| Crystal | Method | Remark | log10 of the forward rate constant in s⁻¹ at 200 °C | log10 of the forward rate constant in s⁻¹ at 300 °C | log10 of the forward rate constant in s⁻¹ at 400 °C | log10 of the site-normalized backward rate constant in s⁻¹ at unit coverages, 300 °C |
|---|---|---|---|---|---|---|
| CH3CHC(ads) → CH2CHC(ads) + H(ads) on the Ni(111) surface | harmonic transition-state theory on optB88-vdW//rev-vdW-DF2 | the same calculation in rev-vdW-DF2 missed its lab check on barriers | 4.5 | 5.9 | 6.9 | 7.3 |